DFT results

| Compound | Symmetry | Functional | Alloy formation enthalpy from the R$\bar{3}$m parent compounds LaY$_3$Hf$_4$O$_{14}$ and LaY$_3$Zr$_4$O$_{14}$ [meV/atom] |
|---|---|---|---|
| LaY$_3$Hf$_2$Zr$_2$O$_{14}$ | C2/m | r2SCAN meta-GGA | -0.045 |